Compound, System, Theory, Remark, Transition level above valence band of amorphous InGaZnO4 (+4/+3) [eV]
"O-vacancy defect with SH added, near the a-SiO2/a-InGaZnO4 heterointerface", 1.3 Å into the a-InGaZnO4 from interface 1, HISS, one site in one model; a metastable level in HSE06; the passivant doesn't stay bonded at the defect; includes a wider rearrangement of the stack; an unsure charge correction; the same calculation in HSE06 missed its lab check, 1.30